Simulation summary

Task: estimate the r2SCAN+rVV10 result for Au2SCl2 in P-1.
Answer: bulk-to-shear modulus ratio 3.19, compressional wave velocity 2.43 km/s, sound velocity vT (shear mode) 1.14 km/s, average speed of sound 1.28 km/s, θ_Debye 136 K and minimum lattice thermal conductivity 0.33 W/mK

Q: What does r2SCAN+rVV10 give for C20H20CoN2O8 in P-1?
A: The bulk-to-shear modulus ratio is 2.36, the compressional wave velocity is 4.62 km/s, the sound velocity vT (shear mode) is 2.40 km/s, the average speed of sound is 2.69 km/s, the θ_Debye is 390 K and the minimum lattice thermal conductivity is 1.2 W/mK.

Q: What does DFT-r2SCAN give for Mn3CrSe6 in R3 (remark: metallic, and in good metals electrons carry most of the heat)?
A: The bulk-to-shear modulus ratio is 2.57, the compressional wave velocity is 4.48 km/s, the sound velocity vT (shear mode) is 2.27 km/s, the average speed of sound is 2.54 km/s, the θ_Debye is 275 K and the minimum lattice thermal conductivity is 0.66 W/mK.

Q: What does DFT-r2SCAN give for Y5P4Se in Immm (remark: metallic, and in good metals electrons carry most of the heat)?
A: The bulk-to-shear modulus ratio is 1.41, the compressional wave velocity is 6.12 km/s, the sound velocity vT (shear mode) is 3.69 km/s, the average speed of sound is 4.08 km/s, the θ_Debye is 427 K and the minimum lattice thermal conductivity is 0.93 W/mK.

Task: estimate the r2SCAN+U result for the lanthanum bismuth nickel oxide La2BiNiO6 in P2_1/c.
Answer: bulk-to-shear modulus ratio 2.76, compressional wave velocity 5.25 km/s, sound velocity vT (shear mode) 2.59 km/s, average speed of sound 2.91 km/s, θ_Debye 360 K and minimum lattice thermal conductivity 1.0 W/mK

Q: What does DFT-r2SCAN give for the Ti-Ir compound Ti3Ir5 in Cmmm (remark: metallic, and in good metals electrons carry most of the heat)?
A: The bulk-to-shear modulus ratio is 2.04, the compressional wave velocity is 5.40 km/s, the sound velocity vT (shear mode) is 2.94 km/s, the average speed of sound is 3.28 km/s, the θ_Debye is 399 K and the minimum lattice thermal conductivity is 1.0 W/mK.

Q: What does DFT-r2SCAN give for the Ca-La-Ir compound Ca3LaIr8 in P3m1 (remark: metallic, and in good metals electrons carry most of the heat)?
A: The bulk-to-shear modulus ratio is 2.49, the compressional wave velocity is 4.53 km/s, the sound velocity vT (shear mode) is 2.32 km/s, the average speed of sound is 2.59 km/s, the θ_Debye is 294 K and the minimum lattice thermal conductivity is 0.74 W/mK.

Q: What does r2SCAN+rVV10 give for the tin bismuth antimonide Sn2BiSb in R-3m (remark: metallic, and in good metals electrons carry most of the heat)?
A: The bulk-to-shear modulus ratio is 2.09, the compressional wave velocity is 3.45 km/s, the sound velocity vT (shear mode) is 1.86 km/s, the average speed of sound is 2.08 km/s, the θ_Debye is 200 K and the minimum lattice thermal conductivity is 0.42 W/mK.

Task: estimate the DFT-r2SCAN result for the Mg-Ga compound Mg2Ga5 in C2/m (remark: metallic, and in good metals electrons carry most of the heat).
Answer: bulk-to-shear modulus ratio 4.06, compressional wave velocity 3.82 km/s, sound velocity vT (shear mode) 1.64 km/s, average speed of sound 1.86 km/s, θ_Debye 211 K and minimum lattice thermal conductivity 0.57 W/mK

Q: What does r2SCAN+U give for Ba2FeIrO6 in P-3m1 (remark: metallic, and in good metals electrons carry most of the heat)?
A: The bulk-to-shear modulus ratio is 2.03, the compressional wave velocity is 5.57 km/s, the sound velocity vT (shear mode) is 3.04 km/s, the average speed of sound is 3.39 km/s, the θ_Debye is 424 K and the minimum lattice thermal conductivity is 1.1 W/mK.

Q: What does DFT-r2SCAN give for Y2MgF8 in C2/m?
A: The bulk-to-shear modulus ratio is 2.27, the compressional wave velocity is 6.07 km/s, the sound velocity vT (shear mode) is 3.20 km/s, the average speed of sound is 3.57 km/s, the θ_Debye is 454 K and the minimum lattice thermal conductivity is 1.3 W/mK.

Task: estimate the DFT-r2SCAN result for the Y-Sc-Mg-Pt compound YSc2MgPt4 in R-3m (remark: metallic, and in good metals electrons carry most of the heat).
Answer: bulk-to-shear modulus ratio 3.30, compressional wave velocity 3.80 km/s, sound velocity vT (shear mode) 1.77 km/s, average speed of sound 1.99 km/s, θ_Debye 225 K and minimum lattice thermal conductivity 0.59 W/mK

Q: What does DFT-r2SCAN give for the Pd-Ag-Bi compound Pd6AgBi in P4/mmm (remark: metallic, and in good metals electrons carry most of the heat)?
A: The bulk-to-shear modulus ratio is 4.60, the compressional wave velocity is 4.01 km/s, the sound velocity vT (shear mode) is 1.65 km/s, the average speed of sound is 1.86 km/s, the θ_Debye is 219 K and the minimum lattice thermal conductivity is 0.63 W/mK.

Q: What does DFT-r2SCAN give for Dion–Jacobson layered perovskite CsBa2Nb3O10?
A: The bulk-to-shear modulus ratio is 1.87, the compressional wave velocity is 5.37 km/s, the sound velocity vT (shear mode) is 3.00 km/s, the average speed of sound is 3.34 km/s, the θ_Debye is 398 K and the minimum lattice thermal conductivity is 1.0 W/mK.

Q: What does DFT-r2SCAN give for the Ir-Ga-Al compound IrGa4Al in I4/mcm (remark: metallic, and in good metals electrons carry most of the heat)?
A: The bulk-to-shear modulus ratio is 2.86, the compressional wave velocity is 4.42 km/s, the sound velocity vT (shear mode) is 2.16 km/s, the average speed of sound is 2.42 km/s, the θ_Debye is 283 K and the minimum lattice thermal conductivity is 0.75 W/mK.

Q: What does DFT-r2SCAN give for Zr4InGe7 in I-4m2 (remark: metallic, and in good metals electrons carry most of the heat)?
A: The bulk-to-shear modulus ratio is 1.53, the compressional wave velocity is 5.42 km/s, the sound velocity vT (shear mode) is 3.20 km/s, the average speed of sound is 3.55 km/s, the θ_Debye is 398 K and the minimum lattice thermal conductivity is 0.93 W/mK.